OsGa2 in Fddd
functional: PBEsol
volume: 14.0 Å³ per atom

Li4CoSn2S7 in C2
functional: r2SCAN
remark: doubtful
hole mass (harmonic mean over directions): 3.667 m_e